Calculated properties

[RPBE] PH₃ on the bare NiAl(110) surface, adsorbed as the whole molecule, 1.08 per square nanometre: shortest P_ads–Ni_surf bond distance = 2.20 angstrom